{"compound": "ordered Sn0.5Ge0.125Si0.375", "space_group": "R3m", "system": "point defect In_Sn (site 1 of 4), +1% equibiaxial strain parallel to (0001), In doping level 25%", "method": "revPBE", "density of electronic states g(E) within roughly 0.4 eV on either side of the Fermi level [states/eV per atom]": 0.246}
{"compound": "Nb2WMoO8 (niobium tungsten molybdenum oxide)", "space_group": "Pmmm", "method": "PBE", "density of electronic states g(E) within roughly 0.4 eV on either side of the Fermi level [states/eV per atom]": 0.461}
{"compound": "ordered Ag3In0.5Ga0.5", "space_group": "P4/mmm", "method": "PBE", "density of electronic states g(E) within roughly 0.4 eV on either side of the Fermi level [states/eV per atom]": 0.295}
{"compound": "Sc2AlCu intermetallic", "space_group": "P4/mmm", "method": "PW91", "density of electronic states g(E) within roughly 0.4 eV on either side of the Fermi level [states/eV per atom]": 0.825}
{"compound": "NbMoS2Se2", "space_group": "P3m1", "system": "point defect As_Se (next to 3 Mo), on 1 of 8 sublattice sites", "method": "PBE+D3(BJ)", "remark": "doubtful", "density of electronic states g(E) within roughly 0.4 eV on either side of the Fermi level [states/eV per atom]": 0.511}
{"compound": "Sr3HfTaNbO9", "space_group": "Amm2", "method": "rSCAN", "density of electronic states g(E) within roughly 0.4 eV on either side of the Fermi level [states/eV per atom]": 0.188}
{"compound": "Heusler Co2FeSi", "method": "PBEsol", "remark": "doubtful", "density of electronic states g(E) within roughly 0.4 eV on either side of the Fermi level [states/eV per atom]": 0.802, "DOS spin polarization near EF [%]": -49.09}
{"compound": "TiMo2ReS8 (titanium molybdenum rhenium sulfide)", "space_group": "Pmm2", "system": "point defect Se_S (next to 2 Mo and 1 Ti), on 1 of 16 sublattice sites", "method": "PBE+D3(BJ)", "density of electronic states g(E) within roughly 0.4 eV on either side of the Fermi level [states/eV per atom]": 0.445}
{"compound": "ordered Sn0.25Si0.25Ge0.5", "space_group": "Pmn21", "system": "neutral point defect Ge_Si, periodic cell with 32 atoms", "method": "PBE", "density of electronic states g(E) within roughly 0.4 eV on either side of the Fermi level [states/eV per atom]": 0.050}
{"compound": "Mn3Co2Ni7 intermetallic", "space_group": "P2/m", "system": "neutral point defect V_Ni (site 5 of 5), periodic cell with 24 atoms", "method": "PBEsol", "density of electronic states g(E) within roughly 0.4 eV on either side of the Fermi level [states/eV per atom]": 1.389, "DOS spin polarization near EF [%]": 19.33, "net spin magnetisation per cell [μB]": 25.97, "maximum site-projected spin moment [μB]": 2.854}
{"compound": "ordered GaAs0.25Sb0.75", "space_group": "R3m", "system": "point defect Si_As, on 1 of 4 sublattice sites", "method": "PBE+D3(BJ)", "remark": "doubtful", "density of electronic states g(E) within roughly 0.4 eV on either side of the Fermi level [states/eV per atom]": 0.123}
{"compound": "PbSn intermetallic", "space_group": "R-3m", "system": "point defect Ag_Pb, on 1 of 16 sublattice sites", "method": "PBE", "remark": "doubtful: the k-mesh, or the interpolation on it, may be too coarse", "density of electronic states g(E) within roughly 0.4 eV on either side of the Fermi level [states/eV per atom]": 0.592}
{"compound": "CoPtSi2 (cobalt platinum silicide)", "space_group": "Pmn21", "system": "neutral point defect H_i, periodic cell with 32 atoms", "method": "r2SCAN", "density of electronic states g(E) within roughly 0.4 eV on either side of the Fermi level [states/eV per atom]": 0.203}
{"compound": "NbSiC2", "space_group": "R3m", "system": "neutral Si-on-C antisite (next to 3 Nb and 1 Si), 28-atom cell", "method": "r2SCAN", "density of electronic states g(E) within roughly 0.4 eV on either side of the Fermi level [states/eV per atom]": 0.353}
{"compound": "HfWN2", "space_group": "P-6m2", "method": "r2SCAN", "density of electronic states g(E) within roughly 0.4 eV on either side of the Fermi level [states/eV per atom]": 0.143}
{"compound": "TaMoTe3Se", "system": "sheet", "method": "PBEsol+SOC", "remark": "doubtful", "density of electronic states g(E) within roughly 0.4 eV on either side of the Fermi level [states/eV per atom]": 0.577}